A sheet of Ga2Se3 in C2/m, No. 12 (1 monolayer) was studied in TASK, where its VBM depth below vacuum equals 5.48 eV. BCuSSe in Cc, No. 9 was studied in DFT-r2SCAN, where its enthalpy of formation equals -0.32 eV atom⁻¹. Ge substituting for Ga (site 1 of 2) in Fe2GaAl in Pm-3m (1 in 8) was studied in DFT-PBEsol, where its energy of substitution equals -0.19 eV. Within DFT-HSE06, Sr substituting for Rb in Rb2AsH in Cmcm (1 in 16) (remark: doubtful) is found to have a calculated maximum gap around the Fermi energy of 1.093 eV and a total magnetization of the cell of 1 μB. Within DFT-r2SCAN, CdCu3Mg2Y3 in Amm2, No. 38 is found to have a volume of 21.0 A^3/atom. A (11-20)-oriented surface of AsScTeY in R3m, No. 160 (4.0 Å thick film) was studied in r²SCAN+D3(BJ)-ATM, where its density of electronic states g(E) within roughly 0.2 eV on either side of the Fermi level equals 0.693 states/eV per atom. Within DFT (LDA), Ga substituting for Au in Ba3Au2In7 in R-3m (16.7% Ga) is found to have a density of electronic states g(E) within roughly 0.4 eV on either side of the Fermi level of 0.464 states/eV per atom. Within DFT-r2SCAN, a (101)-oriented surface of CuRu4Ti5 in P4/m, No. 83 (11.1 Å thick film) is found to have an average nearest-neighbor distance of 2.524 Å, a film thickness measured between the outermost atomic centers of 10.34 Å and a shortest interatomic contact of 2.400 Å.